Computed values

compound & space group & system & functional & remark & result \\
\hline
Ti$_2$Fe$_2$Rh$_2$ZnAl & #115 & - & DFT-PBEsol & - & transverse speed of sound in a polycrystal 3.419 km/s; elastic Debye temperature 485.9 K \\
ScAgZnAl & F-43m & - & r2SCAN+rVV10 & - & volume 17 Å³/atom \\
Sr$_2$RuFeO$_6$ & #12 & ε_[100] = +1%, uniaxial & PBEsol+DMFT & - & largest lasting moment of a d shell in the paramagnet 4.603 μB; largest instantaneous moment of a d shell 4.642 μB \\
AgAuAl & Cmcm & - & EAM (force field) & doubtful: it relaxed to a cell whose proportions differ from the given one's by over 8% & volume 17 Å³/atom \\
TaTi$_2$Si$_3$C$_6$ & #156 & - & DFT (r2SCAN) & - & energy of formation -0.2 eV/atom \\
K$_2$PbTa$_2$O$_7$ & #139 & - & DD-RSH-CAM & - & theoretical smallest direct gap 5.704 eV \\
BaNbP$_2$O$_8$ & #164 & - & SevenNet-0 (machine-learned potential) & without LO-TO splitting & top optical phonon 1070 cm-1 \\
Al$_3$B$_5$N$_5$As$_3$ & #156 & using the Al$_3$B$_5$N$_5$P$_3$ cell parameters & r2SCAN+rVV10 & doubtful: the result may have an error that comes from the set-up or the analysis & mean distance from the As site to its first shell of neighbours 2.430 Å \\